DFT results

crystal  space group  functional  mean distance from the Cd site to its 4 nearest neighbours [Å]
cadmium tin oxide (CdSn₂O₃)  P2₁/m  GGA-PBEsol  2.252